DFT-HSE06 predicts that gallium-site chromium (CrGa) in GaAs (gallium arsenide) (charge 0, spin 3/2, about C3v symmetry, nucleus: As with 4 Ga at 2.45 to 2.46 Å, 6.18 Å from the atom with the most spin, mean of 6 alike) (remark: the isotropic part lacks core polarization; in a test radical the isotropic part was over 25% off the all-electron value) has a ⁷⁵As hyperfine principal component A1 (ordered by increasing magnitude) of 0.43 MHz, an arsenic-75 hyperfine tensor eigenvalue with the middle absolute value of 0.57 MHz and a ⁷⁵As principal hyperfine coupling constant of largest magnitude of -6.47 MHz.